First-principles data

monoclinic Hf0.5Zr0.5O2 (P21/c) with 3.12% of its metal sites occupied by Ge and 3.12% of its O sites empty, the vacancies being uncompensated, 0 GPa, Zr16Hf15GeO62 quasirandom supercell, single configuration; r2SCAN+rVV10 (remark: not checked against measurements); energy relative to the polar Pca21 phase: -39.0 meV per formula unit
cubic diamond (C), substitutional Ti dopant, most stable configuration of each charge state; hybrid DFT (HSE06); change in formation energy at a hydrostatic volume change of -1.5% (charge -1, Fermi level at the valence band top): 552 meV; change in formation energy at a hydrostatic volume change of +1.5% (charge -1, Fermi level at the valence band top): -542 meV; change in formation energy at -2% biaxial strain in the (001) plane in the most favourable orientation (charge -1, Fermi level at the valence band top): 973 meV; change in formation energy at +2% biaxial strain in the (001) plane in the most favourable orientation (charge -1, Fermi level at the valence band top): -1648 meV; change in formation energy at -1% strain under uniaxial stress along [110] in the most favourable orientation (charge -1, Fermi level at the valence band top): 214 meV; change in formation energy at +1% strain under uniaxial stress along [110] in the most favourable orientation (charge -1, Fermi level at the valence band top): -409 meV
polar o-phase (Pca21) ZrO2 (011) film with 8 layers of metal ions and vacuum on both sides, polar axis c, in-plane lattice relaxed, with areas as cut, with 1 × (OH⁻ added on the positive face and H⁺ added on the negative face) per 38 Å² cell; r2SCAN+rVV10 (remark: not checked against measurements); mean bond length of O bound to 2 cations (at the polarization's negative face): 2.05 Å; mean Bader charge of O bound to 2 cations (at the polarization's negative face): -1.30 e; mean bond length of O bound to 3 cations (at the polarization's negative face): 2.12 Å; mean Bader charge of O bound to 3 cations (at the polarization's negative face): -1.31 e; mean bond length of OH bound to 2 cations (at the polarization's negative face): 2.22 Å; mean Bader charge of OH bound to 2 cations (at the polarization's negative face): -0.72 e
amorphous 4:1:1 indium-gallium-zinc oxide, O atom (bonded to 3 In; 2.92 Å from the defect) at interstitial H (charge -1; as H on metal; nearest metals Zn at 1.7 Å, In at 2.1 Å, Ga at 2.2 Å, In at 3.2 Å and In at 3.7 Å); HSE06 on r2SCAN geometries (remark: such values missed their lab check; a learned potential made the glass; usually not the lowest form at this charge; includes a lasting rearrangement of the glass); quadrupole coupling C_Q of ¹⁷O: 3.52 MHz
amorphous Al2O3 with 7.2 OH per nm², Si atom (in C3H7Cl2Si; bonded to C and 2 Cl, and to O of the surface) of reacted Si(nPr)Cl3 (split into C3H7Cl2Si (on O) and Cl (with no bond to the surface)), coverage 0.90 per nm²; HSE06 ΔSCF on r2SCAN+rVV10 geometries (remark: not checked against measurements; one small patch, and a learned potential made the glass; the surface is metastable, as it has a lower form; other products may be lower); core-level Si 2p3/2 binding-energy shift (relative to Si bonded to C and 3 Cl in gaseous Si(nPr)Cl3): -0.87 eV
β-N4Si3, complex formed by a C-on-N substitution and a H interstitial, defect charge 0, N site with CN = 3, host d(N–Si) = 1.73–1.74 Å; DFT (r2SCAN); Bader charge of N (mean over 3 atoms 3.3 Å from the defect's centre): -2.31 e; Bader charge of N (one atom 3.5 Å from the defect's centre): -2.31 e; Bader charge of N (mean over 2 atoms 3.9 Å from the defect's centre): -2.31 e
the gas-phase reaction Cu(OiPr) → Cu + OiPr; a collision-limit estimate on r2SCAN-D4//PBE0-D3(BJ) (remark: not checked against measurements); log10 of an upper bound on the high-pressure rate constant in s⁻¹ (200 °C): -12.2; log10 of an upper bound on the high-pressure rate constant in s⁻¹ (300 °C): -7.1; log10 of an upper bound on the high-pressure rate constant in s⁻¹ (400 °C): -3.6
an O vacancy holding one H in amorphous InGaZnO4 of low density (5.53 g/cm³), Fermi level at the conduction band minimum, against ½O2 and ½H2; hybrid DFT (HSE06) (remark: a learned potential made the glass; not checked against measurements; some of its traps are shallow in r2SCAN, and may ionise in a larger cell); standard deviation over sites of the formation energy (charge -1): 0.48 eV
gaseous SiHCl2, name: dichlorosilyl radical; binary-encounter-Bethe (BEB) theory on Hartree-Fock orbitals with an ωB97M-V threshold; peak total electron-impact ionization cross section: 9.52 Å²
fourth intermediate in the aqueous cleavage of the V-O bond of VO(OH)2-OVO(OH)2 (a cluster model of V2O5) by H2O2 (keeping its O-O bond), 3 further explicit waters, etchant at 1 mol/L, a path on which the metal first binds the new group; at this point: with the bond whole and a new group other than water on the metal; ωB97M-V/SMD//B3LYP-D4; V-O Wiberg bond order (bond to the leaving group): 0.49; intrinsic atomic orbital charge on the central V: 1.46 e; intrinsic atomic orbital charge on the leaving O: -0.79 e
clean W(110) surface, reaction [C4H10O3P]H* + Mo(NtBu)2(NMe2)2 → [C4H10O3P]Mo(NtBu)2(NMe2)* + HNMe2 (Mo(NtBu)2(NMe2)2 = bis(tert-butylimido)bis(dimethylamido)molybdenum) at a full inhibitor layer of butylphosphonic acid (bound by BuPO3H2 → PC4H10O3* + ½ H2; 5.4 per nm²), less one molecule per cell,, supercell area 1.48 nm², p_gas = 10 Pa; transition-state theory on r2SCAN+rVV10 (remark: not checked against measurements; a product has no bond to the surface, and might desorb; from a constrained structure, not a true saddle; other bonds change too; the reference layer relaxed to a lower form; the top may be a constrained point on the way into the layer; with estimated vibrations); log10 of the net rate per site in s⁻¹, ignoring competing reactions (150 °C): -9.0; log10 of the net rate per site in s⁻¹, ignoring competing reactions (250 °C): -8.5; log10 of the net rate per site in s⁻¹, ignoring competing reactions (350 °C): -8.2
Mo(111) with adsorbed H2O; optB88-vdW//rev-vdW-DF2 (remark: the same calculation in rev-vdW-DF2 missed its lab check on binding energies); harmonic free energy of adsorption at 10 Pa (200 °C): 0.29 eV; harmonic free energy of adsorption at 10 Pa (300 °C): 0.50 eV; harmonic free energy of adsorption at 10 Pa (400 °C): 0.71 eV
O* on Pt(111), O at 2.1 at./nm², strongest binding site; rev-vdW-DF2; vibrational frequency of O in the fixed host (lowest of three modes): 366 cm⁻¹; vibrational frequency of O in the fixed host (middle of three modes): 369 cm⁻¹; vibrational frequency of O in the fixed host (highest of three modes): 425 cm⁻¹
aqueous [Co(NH3)5(H2O)]³⁺, octahedral, singlet; B3LYP-D4/C-PCM with 12 explicit outer waters; mean bond length from Co to ammonia: 1.966 Å; mean bond length from Co to water: 1.977 Å; number of hydrogen bonds donated to the outer waters: 13; number of hydrogen bonds accepted from the outer waters: 0.00
monoclinic HfO2 (space group P21/c), Rh on Hf's site, net spin 1 μB at charge 0 and 0 μB at charge -1; HISS (remark: such values missed their lab check); vertical emission energy if radiative (electron capture at charge 0): 3.55 eV; vertical photoionization energy (electron release from charge -1): 5.30 eV
Ru(0001) with 4.0 Cl per nm² on its terrace, etch step *RuO2 + *Cl → RuO2Cl(g) (the Ru is an adatom, and takes Cl from the terrace), 1.01 nm² cell; r2SCAN+rVV10; Bader charge of the reacting Cl atom at the transition state: -0.51 e
dissociative electron attachment to gas-phase SnF4(C2H4) giving SnF3(C2H4)⁻ (a weakly bound complex of fragments) + F; B2GP-PLYP-D3(BJ)//ωB97X-D3(BJ) (remark: not checked against measurements); thermochemical threshold energy at 0 K: 0.45 eV
tetragonal (P42/nmc) ZrO2 with Ti on 12.5% of the cation sites, clamped to the polar phase's (111) plane at 0% biaxial strain, in its own lowest orientation, one quasi-random Zr28Ti4O64 cell; DFT (PBEsol) (remark: not checked against measurements; the tetragonal cell is distorted, and is tetragonal only on average); mean optical permittivity: 5.70
N_O in amorphous In-Ga-Zn-O (In:Ga:Zn = 1:4:1), O site with initial bond lengths O–Zn 1.96 and 1.98 Å, O–Ga 2.02 Å, O–In 2.17 Å, Fermi level at the CBM, chemical potentials from ½N2 and ½O2; DFT (r2SCAN) (remark: a learned potential made the glass; not checked against measurements, and a related check on crystals missed; one site in one model; includes a lasting rearrangement of the glass); formation energy (charge +1): 5.31 eV
Cl-covered Ti5Si3(0001) surface with Si/Ti termination (atomic Cl adlayer), lateral cell area: 1.44 nm²; optB88-vdW//rev-vdW-DF2 (remark: not checked against measurements; the program warned about an electronic state); mean formation energy per adsorbate (0.7 per nm², against Cl2(g)): -3.68 eV
amorphous 3:1:1 indium-gallium-zinc oxide, O atom (bonded to 3 In at 2.10 to 2.14 Å) (the higher in coupling of 2 such), quenched sample no. 3, free of defects; DFT (r2SCAN) (remark: such values missed their lab check; a learned potential made the glass); quadrupole coupling C_Q of ¹⁷O: 5.09 MHz; field-gradient asymmetry η: 0.41
α-quartz SiO2 (space group P3221), Au migration by the interstitial mechanism, path: the lowest for long-range travel along one line, charge +1; hybrid DFT (HSE06) (remark: a rival form or path lies close; not checked against measurements); migration volume (positive if pressure raises the barrier): 4.9 Å³; slope of the migration barrier with tensile biaxial strain in the (001) plane: -21 meV/%; slope of the migration barrier with tensile strain under uniaxial stress along [100] (minimum over orientations): -41 meV/%; slope of the migration barrier with tensile strain under uniaxial stress along [100] (maximum over orientations): 19 meV/%
gas-phase dissociative ionization e⁻ + ZnEt(NHMe) → Zn(NHMe) + C2H5⁺ + 2 e⁻; CCSD(T)//ωB97X-D3(BJ) (remark: not checked against measurements); thermochemical threshold energy at 0 K: 11.22 eV
Al2NiSc (space group #63); RPBE (remark: not checked against measurements); ballistic conductance per area (across the (111) plane): 0.509 ×10¹⁵ S/m²; ballistic conductance per area (mean over all planes): 0.459 ×10¹⁵ S/m²